First-principles data

HSE06 ΔSCF on r2SCAN geometries gives an Ir-on-Ga substitution (IrGa) in zinc blende gallium phosphide (charge +2, atom: P with 1 Ir at 2.27 Å and 3 Ga at 2.43 Å, 2.3 Å from the defect) (remark: such values missed their lab check, which had only other elements; one k-point can split like atoms by about 0.3 eV; less sure, as charge may have moved towards the hole) a P 2p BE shift vs. pristine crystal of 1.17 eV.